First-principles data

Task: estimate the r2SCAN+U result for a (001)-oriented Sr$_4$MoO$_6$ surface (C2/c, monoclinic) (O termination above 2 Sr, from the bulk band edges).
Answer: electron affinity (EA) 0.68 eV